formula & symmetry & method & formation energy [eV/atom] \\
\hline
CuGe$_{4}$Hf$_{4}$ & Pnma & r²SCAN & -0.58 \\